| Formula | Space group | Case | Method | Remark | Result |
|---|---|---|---|---|---|
| C38H32O4Si4 | P-1 | - | r2SCAN+rVV10 shifted to the HSE06 gap | - | refractive index at 589 nm (at 35° from b) 1.69; refractive index at 589 nm (at 26° from c) 1.83; refractive index at 589 nm (at 28° from a) 2.09 |
| Ag2NiPO4 | Pmn21 | - | r2SCAN+U | - | calculated band gap 0.00 eV |
| AcAg2NaF8 | I422 | - | DFT (r2SCAN) | - | nearest neighbours (Ag–F) 2.10 Å; nearest neighbours (Na–F) 2.46 Å; nearest neighbours (Ac–F) 2.50 Å |
| Sn5Te6 | C2/m | - | r2SCAN+rVV10 | - | width of hyperbolic range 0.00 eV; mean interband ε2 from 800 to 2500 nm 19 |
| V7Ni | Im-3m | - | DFT (r2SCAN) | - | net magnetic moment 0.00 μB per atom |
| Sn3Au8Ca3 | C2/m | - | DFT (r2SCAN) | - | nearest neighbours (Au–Sn) 2.65 Å; nearest neighbours (Au–Au) 2.75 Å; nearest neighbours (Ca–Au) 3.15 Å |
| IrYSr3O6 | R-3c | - | r2SCAN shifted to the HSE06 gap | - | refractive index at long wavelengths 2.07; electronic permittivity 4.28; refractive index at 589 nm 2.13; birefringence at long wavelengths 0.134; birefringence at 589 nm 0.155; Abbe number 26 |
| Rh2MgSi | Fm-3m | - | DFT (r2SCAN) | - | volume 13.2 Å³ per atom |
| MnLiRbI4 | I-4 | - | r2SCAN+U+rVV10 | - | distance to the next valence band of its spin 0.42 eV |
| Au3RbSe2 | P-3m1 | - | r2SCAN+rVV10 | - | bulk modulus 21 GPa |
| CaSnRuO6 | P-31c | - | DFT (r2SCAN) | - | sizes of spin moments (with spin-orbit coupling, Ru) 1.12 μB; net spin moment (with spin-orbit coupling) 1.99 μB per formula unit |
| MnSmTeO6 | Cc | - | hybrid DFT (HSE06) | 4f levels left out | calculated least direct gap 3.03 eV; calculated band gap with spin-orbit coupling 2.89 eV |
| NiSbP | P213 | - | DFT (r2SCAN) | - | unscreened plasma energy of free electrons 2.12 eV; lowest plasmon 19.19 eV; sunlight absorbed by an opaque piece 41 %; daylight through a 10 nm film 11 %; mean interband ε2 from 800 to 2500 nm 28 |
| SnPb4TeS4 | R3m | - | r2SCAN+rVV10 shifted to the HSE06 gap | - | refractive index at long wavelengths 4.21; electronic permittivity 17.7; refractive index at 589 nm 5.22; birefringence at long wavelengths 0.034; birefringence at 589 nm 0.153; onset of direct absorption at 1 per μm 0.79 eV |
| Rh5LaSb2 | Immm | - | DFT (r2SCAN) | - | electrons per atom (filled shells, Sb 5s) 1.5; band centre from the Fermi level (filled shells, Sb 5s) -10.52 eV; electrons per atom (filled shells, Sb 5p) 3.1; band centre from the Fermi level (filled shells, Sb 5p) -4.38 eV |
| Zn3Pt4La2Ge | P-4m2 | - | DFT (r2SCAN) | - | reflectance (450 nm) 47 %; reflectance (550 nm) 51 %; reflectance (633 nm) 54 %; reflectance (650 nm) 55 % |
| Au2Pd9Nb | P4/mmm | - | DFT (r2SCAN) | - | plasma frequency 3.35 eV; rms Fermi velocity 2.79 ×10⁵ m/s; resistivity times mean free path 14.9 ×10⁻¹⁶ Ω m²; lowest plasma frequency 3.17 eV; highest plasma frequency 3.44 eV; resistivity times mean free path along best axis 14.2 ×10⁻¹⁶ Ω m² |
| MnCo2As | Fm-3m | - | DFT (r2SCAN) | - | site moments (Mn) 3.43 μB; site moments (Co) 1.30 μB; site moments (As) 0.05 μB |
| TaTiTe4 | P-3m1 | - | r2SCAN+rVV10 | - | nearest neighbours (Ti–Te) 2.76 Å; nearest neighbours (Ta–Te) 2.80 Å |
| MnSb2O6 | P321 | 121Sb Mössbauer spectrum | DFT (r2SCAN) | - | mean isomer shift against InSb 7.94 mm/s |
| AlAuNi2 | P4/mmm | - | DFT (r2SCAN) | - | quadrupole coupling size (Al) 2.11 MHz; highest NQR line (Al) 0.632 MHz |
| Ru3Th7 | P63mc | - | DFT (r2SCAN) | - | plasma frequency 2.07 eV; rms Fermi velocity 2.18 ×10⁵ m/s; resistivity times mean free path 27.1 ×10⁻¹⁶ Ω m²; lowest plasma frequency 1.80 eV; highest plasma frequency 2.20 eV; resistivity times mean free path along best axis 24.6 ×10⁻¹⁶ Ω m² |
| Na3CeY3Se8 | R-3m | - | r2SCAN+rVV10 | - | mean Bader charge (Na) 0.86 e; mean Bader charge (Ce) 1.84 e; mean Bader charge (Y) 1.97 e; mean Bader charge (Se) -1.29 e |
| SnUTl2Te4 | P2/m | - | r2SCAN+rVV10 | - | electrons per atom (filled shells, Tl 6s) 1.9; band centre from the valence band top (filled shells, Tl 6s) -5.07 eV; electrons per atom (filled shells, Tl 6p) 1.1; electrons per atom (filled shells, U 6d) 2.4; electrons per atom (filled shells, U 5f) 2.9; band centre from the valence band top (filled shells, U 5f) -0.91 eV |